Calculated properties

crystal & case & method & nearest-neighbour distance d$_{NN}$ of W (neighbour: O), charge +6 [Å] & nearest-neighbour distance d$_{NN}$ of W (neighbour: O), charge +5 [Å] & nearest-neighbour distance d$_{NN}$ of W (neighbour: O), charge +4 [Å] & nearest-neighbour distance d$_{NN}$ of W (neighbour: O), charge +3 [Å] & nearest-neighbour distance d$_{NN}$ of W (neighbour: O), charge +1 [Å] & nearest-neighbour distance d$_{NN}$ of W (neighbour: O), charge 0 [Å] \\
\hline
C-type Sc$_{2}$O$_{3}$ & interstitial W (W$_\text{i}$) & r²SCAN & 1.89 & 1.94 & 1.99 & 2.08 & 2.16 & 2.19 \\